Simulation summary

- Ge3SiO8 (space group C2), +1% uniaxial strain along [100]: PBE calculated direct band gap 3.604 eV
- GeSi3 (space group R3m), +3% biaxial strain in the (0001) plane: HSE06@PBE calculated direct band gap 0.878 eV